- WC-type ZrSe (space group P-6m2), (21-30) surface plane: r²SCAN surface formation energy 1.57 J/m²
- triclinic AgSnF6 (space group P-1), (010) surface plane: r²SCAN surface formation energy 0.19 J/m²
- rock-salt ScN (space group Fm-3m): r²SCAN rigidity modulus 168.9 GPa, elastic modulus (E) 401 GPa
- monoclinic CaPd3P2 (space group C2/m), (11-2) surface plane: r²SCAN surface formation energy 1.01 J/m²
- tetragonal HfCoGa2 (space group I4mm), (110) surface plane, non-spin-polarized: r²SCAN E_vac − E_F 4.63 eV
- perovskite cadmium hafnate: HSE computed band-gap energy 4.06 eV
- trigonal HfNb2C3 (space group P-3m1): r²SCAN cell volume per atom 11.6 A^3/atom
- cubic ScCrF6 (space group Fm-3m): HSE computed band-gap energy 5.55 eV
- AgAu3In (space group P21/m): derived from r2SCAN and from the RPA on formation and cohesion (on r2SCAN's orbitals) absolute difference between the RPA and DFT formation energies 0.012 eV per atom
- hexagonal BaFe2H6 (space group P6/mmm): r²SCAN theoretical density 4.56 g/cm³
- RuSe2 (space group Pa-3): HSE computed smallest direct gap 1.41 eV
- antiperovskite Y3TlC, (100) surface plane: r²SCAN surface formation energy 1.24 J/m²
- tetragonal FeIr4 (space group I4/m), (231) surface plane: r²SCAN surface formation energy 2.72 J/m²
- cubic Rh2FeGa (space group Fm-3m): r²SCAN theoretical density 10.25 g/cm³, formation energy ΔE_cp relative to the most competing phases -26 meV per atom, cohesive energy 5.14 eV per atom, N(E_F) 0.98 per eV per atom
- Sb3Te (space group Cmcm): r2SCAN+rVV10 computed band-gap energy 0.00 eV
- monoclinic In2Te2Se (space group Cc): r²SCAN r2SCAN-calculated ε_inf 8.08
- rhombohedral MgCdFe4O8 (space group R3m): r2SCAN+U rigidity modulus 60 GPa, elastic modulus (E) 161 GPa
- NiTeO3 (space group Pnma): G0W0@HSE06 smallest direct QP gap between same-spin bands from one-shot GW on HSE06 4.84 eV, spin splitting of the conduction band edge (HSE06+G0W0) 0.00 eV, bandgap from single-shot GW on top of HSE06 4.84 eV, VBM exchange splitting ΔE_ex (G₀W₀/HSE06) 0.00 eV
- tetragonal CsCaBi (space group P4/nmm), (001) surface plane: r²SCAN E_vac − E_VBM 2.34 eV
- Ca3Ga3TaSi2O14 (space group P321): r²SCAN ΔH_f -2.91 eV per atom
- Rb2TeSe4 (space group C2/m): r2SCAN+rVV10 ΔH_f -0.75 eV per atom
- tetragonal MgBeTe2 (space group I-42d): r2SCAN+U net magnetization 0.00 μ_B/atom
- orthorhombic CaRh (space group Cmcm), element: Rh: r²SCAN average Rh 3d5/2 screening shift 0.23 eV
- Ni3O4 (space group Cmmm): r2SCAN+U rigidity modulus 89 GPa, elastic modulus (E) 226 GPa